| formula | case | functional | remark | result |
|---|---|---|---|---|
| A-La₂O₃ | pair made of a nitrogen atom occupying an oxygen lattice site and an aluminum atom occupying a lanthanum lattice site (N_O–Al_La), charge -1, on the O site with 4 La at 2.37 to 2.45 Å, atom: O with 1 Al at 1.82 Å and 3 La at 2.52 to 2.61 Å, 1.8 Å from the defect | r2SCAN ΔSCF | such values missed their lab check | core-level O 1s binding-energy shift (relative to the same site in the perfect crystal) 0.18 eV; core-level O 1s binding-energy shift (relative to the mean over O's sites in the perfect crystal) 0.31 eV; initial-state part of the O 1s shift (relative to the same site in the perfect crystal) -0.08 eV; final-state (screening) part of the O 1s shift (relative to the same site in the perfect crystal) 0.26 eV |
| amorphous HfO2 with 6.7 F per nm² | O atom (bonded to H and C, and to Hf of the surface; donating an H bond to O) of intact adsorbed acetylacetone (enol), coverage 0.84 per nm² | HSE06 ΔSCF on r2SCAN+rVV10 geometries | not checked against measurements; one small patch, and a learned potential made the glass; the surface is metastable, as it has a lower form | core-level O 1s binding-energy shift (relative to O bonded to H and C in gaseous Hacac) 1.27 eV |
| a-Ga-Zn-O (cation ratio Ga:Zn = 5:1) | O atom (neighbours Ga at 1.91 Å (which has 4 O), Ga at 1.93 Å (4 O), Ga at 2.00 Å (4 O); 2.1 Å from the defect) at an O vacancy (charge +2; the missing O was bonded to 3 Ga; nearest metals Ga at 1.9 Å, Ga at 2.8 Å, Ga at 2.9 Å, Ga at 3.1 Å and Ga at 3.6 Å) | HSE06 ΔSCF on r2SCAN geometries | not checked against measurements; a learned potential made the glass; includes a lasting rearrangement of the glass; without the cell's charged background, about 0.2 eV higher per unit of positive charge | core-level O 1s binding-energy shift (relative to its element's mean in the defect-free film) 0.98 eV |
| a-Ga-Zn-O (cation ratio Ga:Zn = 1:1) | O atom (neighbours Ga at 1.91 Å (which has 4 O), Zn at 2.01 Å (5 O), Zn at 2.03 Å (4 O), Zn at 2.09 Å (4 O); 3.14 Å from the defect) at an O vacancy holding two H (charge 0; as two H on metals; the missing O was bonded to 2 Ga and 1 Zn; nearest metals Ga at 1.7 Å, Ga at 2.9 Å, Ga at 3.1 Å, Zn at 3.6 Å and Ga at 3.7 Å) | LAK ΔSCF on r2SCAN geometries | not checked against measurements; a learned potential made the glass; includes a lasting rearrangement of the glass | core-level O 1s binding-energy shift (relative to its element's mean in the defect-free film) 0.54 eV |
| ZrO₂/SiO₂ on a (001)-oriented silicon substrate | O atom (bonded to 2 Si at 1.61 to 1.64 Å with an angle of 140°; 3.5 Å from the defect's centre; 0.8 Å into the amorphous SiO2 from the Si/SiO2 interface at the channel's lower face) at a Si dangling bond (backed by three Si) (charge 0; spin moment 1 μB; 0.7 Å into the Si from the Si/SiO2 interface at the channel's lower face) in a stack | r2SCAN ΔSCF on HSE06 geometries | atoms' shifts narrowly missed their lab check; one small model of the interface; the mean of any spin-split line | core-level O 1s binding-energy shift (relative to the same atom without the defect) -0.05 eV |
| clean β-Ga₂O₃(010) surface | O atom (bonded to Mo, and to Ga of the surface) of intact adsorbed MoO2Cl2, coverage 0.73 × 10¹⁴ cm⁻² | HSE06 ΔSCF on r2SCAN+rVV10 geometries | not checked against measurements; the surface is metastable, as it has a lower form; at best metastable, as a reacted form is lower; less sure, as electrons probably drifted into a level that the hole pulls down | core-level O 1s binding-energy shift (relative to O bonded to Mo in gaseous MoO2Cl2) -1.46 eV |
| amorphous Al₂O₃ on an amorphous SiO₂ substrate | O atom (bonded to 1 H at 1.00 Å and 2 Al at 1.85 to 1.92 Å; bonded to the added H; 2.6 Å into the amorphous Al2O3 from the interface) at an O vacancy with added 2 H (charge +2; 1.8 Å into the amorphous Al2O3 from the interface) in a stack | r2SCAN ΔSCF on HSE06 geometries | atoms' shifts narrowly missed their lab check; one small model of the interface; includes a wider rearrangement of the stack | core-level O 1s binding-energy shift (relative to the same atom without the defect) 2.59 eV |
| bilayer model 2 of a-SiO₂ on top of a-InGaZnO₄ | O atom (bonded to 2 Ga at 1.88 to 1.94 Å and 1 Zn at 1.93 Å; 2.9 Å from the defect's centre; 3.5 Å into the amorphous InGaZnO4 from the interface) at an O vacancy with added 2 Cl (charge 0; 1.9 Å into the amorphous InGaZnO4 from the interface) in a stack | r2SCAN ΔSCF on HSE06 geometries | atoms' shifts narrowly missed their lab check; one small model of the interface; includes a wider rearrangement of the stack | core-level O 1s binding-energy shift (relative to the same atom without the defect) -0.37 eV |
| SiO₂/GaN (polar faces) | O atom (bonded to 2 Si at 1.62 to 1.64 Å with an angle of 128°; 4.0 Å from the defect's centre; 1.4 Å into the amorphous SiO2 from the interface at the N face (000-1) of GaN) at an O vacancy (charge +2; 1.3 Å into the amorphous SiO2 from the interface at the N face (000-1) of GaN) in a stack | PBEsol ΔSCF on HSE06 geometries | atoms' shifts narrowly missed their lab check; one small model of the interface; includes a wider rearrangement of the stack | core-level O 1s binding-energy shift (relative to the same atom without the defect) 1.19 eV; initial-state part of the O 1s shift (relative to the same atom without the defect) 1.41 eV; final-state (screening) part of the O 1s shift (relative to the same atom without the defect) -0.22 eV |
| Si₀.₅Ge₀.₅(100)-(2×1) slab whose dimer atoms each carry one H | O atom (in C4H9O; bonded to C, and to Si of the surface) of reacted tBuOH (split into C4H9O (on Si) and H (on Ge)), coverage 0.82 × 10¹⁴ cm⁻² | HSE06 ΔSCF on r2SCAN+rVV10 geometries | not checked against measurements; one random arrangement of the alloy; other products may be lower | core-level O 1s binding-energy shift (relative to O bonded to H and C in gaseous tBuOH) -2.20 eV |
| amorphous In-Zn oxide (In:Zn = 1:1) | hydroxyl's O at interstitial H (charge -1; with two electrons trapped on metals) | HSE06 ΔSCF on r2SCAN geometries | a learned potential made the glass; without the cell's charged background, about 0.2 eV higher per unit of positive charge; most sites may ionize in a larger cell; some sites aren't minima in HSE06; most sites include a lasting rearrangement of the glass; most sites are probably less stable than at charge +1 | core-level O 1s binding-energy shift (relative to its element's mean in the defect-free film, mean over 30 sites) 1.04 eV; core-level O 1s binding-energy shift (relative to its element's mean in the defect-free film, lowest of 30 sites) 0.04 eV; core-level O 1s binding-energy shift (relative to its element's mean in the defect-free film, highest of 30 sites) 1.79 eV; core-level O 1s binding-energy shift (relative to its element's mean in the defect-free film, mean over the 4 sites where it's bonded to 2 In) 0.95 eV; core-level O 1s binding-energy shift (relative to its element's mean in the defect-free film, mean over the 8 sites where it's bonded to 2 In and 1 Zn) 1.08 eV; core-level O 1s binding-energy shift (relative to its element's mean in the defect-free film, mean over the 7 sites where it's bonded to 3 In) 1.34 eV |
| amorphous In-Zn oxide (In:Zn = 1:2) | O atom (neighbours Zn at 1.94 Å (which has 4 O), Zn at 2.05 Å (5 O), In at 2.18 Å (5 O), In at 2.24 Å (6 O)), defect-free, quenched sample 5 | LAK ΔSCF on r2SCAN geometries | not checked against measurements; a learned potential made the glass | core-level O 1s binding-energy shift (relative to its element's mean in the defect-free film) -0.05 eV |
| m-phase HfO₂(001) on an amorphous SiO₂ layer | O atom (bonded to 2 Si at 1.64 Å with an angle of 136°; 4.6 Å from the defect's centre; 4.1 Å into the amorphous SiO2 from the other interface) at an O vacancy (charge 0; 6.2 Å into the amorphous SiO2 from the interface) in a stack | HSE06 ΔSCF | atoms' shifts narrowly missed their lab check; one small model of the interface; includes this model's interface dipole | core-level O 1s binding-energy shift (relative to the mean line inside the monoclinic HfO2 without the defect) 1.76 eV |
| amorphous ZrO₂ on an amorphous Al₂O₃ substrate | O atom (bonded to 1 Al at 1.75 Å and 2 Zr at 2.09 to 2.13 Å; 2.3 Å from the defect's centre; 0.4 Å into the amorphous Al2O3 from the interface) at an O vacancy (charge 0; 2.0 Å into the amorphous Al2O3 from the interface) in a stack | r2SCAN ΔSCF on HSE06 geometries | atoms' shifts narrowly missed their lab check; one small model of the interface | core-level O 1s binding-energy shift (relative to the same atom without the defect) 0.19 eV |
| bare InP(110) | O atom (bonded to O, and to P of the surface) of intact adsorbed O2, coverage 0.68 per nm² | HSE06 ΔSCF on r2SCAN+rVV10 geometries | not checked against measurements; a bond of the surface opens; less sure, as electrons probably drifted into a level that the hole pulls down | core-level O 1s binding-energy shift (relative to O bonded to 2 H in gaseous H2O) -2.79 eV |
| amorphous Al₂O₃ on an amorphous InGaZnO₄ substrate | O atom (bonded to 1 H at 0.96 Å, 1 Ga at 2.17 Å, 1 Zn at 2.19 Å and 1 In at 2.28 Å; bonded to the added H; 1.0 Å into the amorphous InGaZnO4 from the interface) at an O vacancy with added H and F (charge +2; 0.1 Å into the amorphous Al2O3 from the interface) in a stack | PBEsol ΔSCF on HSE06 geometries | atoms' shifts narrowly missed their lab check; one small model of the interface; includes a wider rearrangement of the stack | core-level O 1s binding-energy shift (relative to the same atom without the defect) 2.19 eV; initial-state part of the O 1s shift (relative to the same atom without the defect) 1.57 eV; final-state (screening) part of the O 1s shift (relative to the same atom without the defect) 0.62 eV |